Simulation summary

DFT-r2SCAN run on orthorhombic Nd2InTe (Cmcm, no. 63) finished: volume = 32 Å³/atom
DFT-r2SCAN run on Ta2Be3 (P-3m1) finished: formation energy = -0.2 eV/atom